LDA gives neutral Y on the Ni site in YNi₂GeP (#107) (25-atom simulation cell, with respect to the elemental phases) (remark: doubtful: it includes the strain energy of another functional's geometry) an energy of formation of 1.86 eV.
MACE-MPA-0 (machine-learned potential) gives a neutral vacant Ge site in ordered Ge₀.₅Si₀.₅O₂ (#113) (24-atom simulation cell, with respect to the elemental phases) an energy of formation of 10.45 eV.
LDA gives a neutral Al-on-Ti antisite (next to 3 Al, 3 Cu and 6 Ti) in Ti2CuAl3 (P3m1) (24-atom cell, from the pure elements) (remark: doubtful: it includes the strain energy of another functional's geometry) an energy of formation of -0.41 eV.
r²SCAN predicts that a neutral Fe vacancy in Ta3Fe (Pm-3n) (32-atom cell, Fe-rich) has an energy of formation of 3.34 eV.
GAM gives neutral Nb on the Ti site (site 1 of 3) in ZrTi₃NbN₅ (#160) (40-atom simulation cell, with respect to the elemental phases) (remark: doubtful: it includes the strain energy of another functional's geometry) an energy of formation of 1.42 eV.
GGA-PBEsol predicts that neutral N at an interstitial site in LaAg₅ (#216) (24-atom supercell, La-rich conditions) has an energy of formation of 1.21 eV.
TM predicts that a neutral vacant La site in Mg₃La₃AuIn₂ (#157) (27-atom simulation cell, with respect to the elemental phases) (remark: doubtful: it includes the strain energy of another functional's geometry) has an energy of formation of 3.47 eV.
HSE predicts that neutral S on the Se site (site 5 of 5) in a sheet of TiSn₄S₅Se₅ (30-atom simulation cell, with respect to the elemental phases) has an energy of formation of -0.13 eV.
GGA-PBEsol predicts that a neutral vacant Cs site in CsZn₂BO₃Cl₂ (#155) (36-atom simulation cell, with respect to the elemental phases) has an energy of formation of 5.30 eV.
vdW-DF3-opt2 gives a neutral vacant Se site (site 3 of 3) in Cd₆ZnS₄Se₃ (#160) (42-atom simulation cell, with respect to the elemental phases) (remark: doubtful: it includes the strain energy of another functional's geometry) an energy of formation of 2.24 eV.
r2SCAN+D3(BJ) predicts that a neutral vacant I site in AgC₄NH₃I (#2) (60-atom simulation cell, with respect to the elemental phases) has an energy of formation of 3.13 eV.
HSE predicts that neutral Ge on the Ru site in Ca₂RuNiGe₂ (#115) (24-atom simulation cell, with respect to the elemental phases) (remark: doubtful: it includes the strain energy of another functional's geometry) has an energy of formation of 0.95 eV.
LDA predicts that a neutral In vacancy (site 5 of 5) in Pd2Ni2AgIn5 (P3m1) (30-atom cell, from the pure elements) (remark: doubtful: it includes the strain energy of another functional's geometry) has an energy of formation of 2.85 eV.
r2SCAN+rVV10 gives a neutral Zn vacancy (site 2 of 5) in CdZn5O6 (Cm) (24-atom cell, from the pure elements) an energy of formation of 5.94 eV.
BEEF-vdW predicts that neutral Ba on the Ca site in Ba₉SrCa₂ (#123) (24-atom simulation cell, with respect to the elemental phases) (remark: doubtful: it includes the strain energy of another functional's geometry) has an energy of formation of -0.06 eV.
HSE predicts that a neutral vacant P site in BaZn₃P₃ (#223) (28-atom simulation cell, with respect to the elemental phases) (remark: doubtful: it includes the strain energy of another functional's geometry) has an energy of formation of 1.09 eV.
LDA predicts that neutral In on the Al site (next to 4 P) in In₅Al₂N₂P₅ (#44) (28-atom simulation cell, with respect to the elemental phases) (remark: doubtful: it includes the strain energy of another functional's geometry) has an energy of formation of 0.84 eV.
r²SCAN gives a neutral vacant Cr site (14-fold site) in V₂Cr₃ (#139) (25-atom supercell, V-rich conditions) an energy of formation of 3.37 eV.
r2SCAN+D3(BJ)-ATM gives a neutral vacant N site (site 1 of 2) in La₃Si₂N₃O₄ (#119) (48-atom simulation cell, with respect to the elemental phases) (remark: doubtful: the cell isn't fully relaxed) an energy of formation of 3.40 eV.
PET-OMat-S (machine-learned potential) gives a neutral Ni-on-Sb antisite in Zr3Ti3NiSb2 (P31m) (27-atom cell, from the pure elements) an energy of formation of 1.83 eV.
AM05 predicts that a neutral vacant Pd site (site 2 of 5) in ZrPd₁₄In (#123) (32-atom simulation cell, with respect to the elemental phases) (remark: doubtful: it includes the strain energy of another functional's geometry) has an energy of formation of 1.42 eV.
r²SCAN predicts that a neutral Ba interstitial in Ba4SrAu2O8 (I4/mmm) (30-atom cell, from the pure elements) has an energy of formation of 0.45 eV.
GGA-PBEsol predicts that a neutral vacant Al site in Mg₂RhAl₄Ge₂ (#12) (36-atom simulation cell, with respect to the elemental phases) has an energy of formation of 1.26 eV.
HSE predicts that a neutral La vacancy (next to 4 As and 2 Se) in La4As3Se (P2/c) (32-atom cell, from the pure elements) (remark: doubtful: it includes the strain energy of another functional's geometry) has an energy of formation of 4.70 eV.